Calculated properties

With ωB97M-V//r²SCAN+rVV10 with a CCSD(T) cluster correction, we obtain for the ligand transfer F* + HBr → Br* + HF, which hands Br to a top Si atom (originally bonded to 3 O and 1 F) on amorphous SiO2 with 4.1 F per nm² (1.45 nm² cell) (remark: not checked against measurements; one patch of a glass that a learned potential made; the surface is metastable, as it has a lower form) an E_ads before reaction (negative = bound) of -0.34 eV, an E_rxn, isolated reactants to isolated products of 0.67 eV, an energy change from the separated reactants to the products as adsorbed, desorption not included of 0.51 eV and an energy change on desorption of the gaseous product of 0.15 eV.